DFT results

Compound  Case  Theory  Remark  BE(O 1s) relative to the Fermi edge with single-line experimental calibration [eV]
bare Mo(110)  O atom (in CO; bonded to C, and to Mo of the surface) of reacted COS (split into CO (on Mo) and S (on Mo)), coverage 0.89 per nm²  r²SCAN ΔSCF on r²SCAN+rVV10 geometries  its lab check passed, but had no case like this; other products may be lower  530.94